Formula; Symmetry; Case; Method; Remark; Result
a (110) superlattice of perovskite SrTiO3 and BaZrO3; -; 1 and 1 cation planes in turn, stress-free, space group Fmm2, pseudocubic axes a ≤ b; GGA-PBEsol; "the same calculation in r2SCAN+rVV10 missed its lab check; the cell is polar, so this may be a frozen ferroelectric's response; omits the quantum motion that keeps real SrTiO3 non-polar"; "soft-mode frequency (E ∥ a) 139 cm-1; soft-mode frequency along the b axis 139 cm-1; soft-mode frequency (E ∥ c) 125 cm-1; soft-mode fraction of the ionic dielectric constant along a 0.12; fraction of the b-axis ionic permittivity due to the soft mode 0.12; ratio of the soft-mode dielectric strength to the ionic permittivity along c 0.45"
free-standing (0001) film of 6 cation layers cut from layered hexagonal (P63/mmc) GaN; -; indexed with a = 3.3 Å, b = 3.3 Å, c = 4.7 Å, no adsorbates; r2SCAN+rVV10; not checked against measurements; "mean metal–ligand bond distance ⟨d⟩ in metal layer 1 numbered from the surface and averaged over the two faces 1.933 Å; mean metal–ligand bond distance ⟨d⟩ in metal layer 2 numbered from the surface and averaged over the two faces 1.943 Å; mean metal–ligand bond distance ⟨d⟩ in metal layer 3 numbered from the surface and averaged over the two faces 1.941 Å"
Ni₃Ga; Pm3̄m, cubic; glide on (111) with slip vector 1/2[11̄0], glide plane in the 2.04 Å interlayer gap; LDA on r2SCAN geometries; not checked against measurements; unstable SFE with both in-plane and out-of-plane relaxation 452 mJ/m²
Al–F scission on Al/Ni-terminated NiAl(110) (*Al(N(CH₃)₂)F → *Al(N(CH₃)₂) + *F); -; -; r2SCAN+rVV10//rev-vdW-DF2; this method puts whole depositions too far uphill; reaction energy with each species adsorbed separately 1.24 eV